DFT results

r²SCAN run on Nb14IrPt (Cmmm) finished: Nb 4d orbital occupancy per atom = 4.2, occupied Nb 4d band center relative to the Fermi level = -1.87 eV, Ir 5d orbital occupancy per atom = 7.8, occupied Ir 5d band center relative to the Fermi level = -3.51 eV, Pt 5d orbital occupancy per atom = 8.7, occupied Pt 5d band center relative to the Fermi level = -4.37 eV
r2SCAN+rVV10 run on Br6 Mg1 Rb1 Sc1 (P-31c) finished: electron effective mass m* = 23.00 m₀